Simulation summary

According to r2SCAN+SOC, an In(Si) center in YAu2Si2 [I4/mmm, tetragonal] (1 in 10) has a substitution energy of 0.5 eV. At the HSE06 level, Ta substituting for V in VIr6Rh [P4/mmm] (1 in 4) shows a substitution energy of -0.6 eV.